Formula & Functional & Remark & Nearest W neighbor distance at the minimum-energy binding site [Å] & Vertical distance above the outermost atom of the clean surface, at the minimum-energy site [Å] & Bader charge at the most stable site [e] & Size of the adatom's Hirshfeld spin moment at its lowest-energy binding site [Bohr magnetons] \\
\hline
a single Cu adatom on W(110) with Pd in a quarter of its top layer & r2SCAN+rVV10 & the added element's arrangement is assumed & 2.51 & 1.72 & -0.21 & 0.00 \\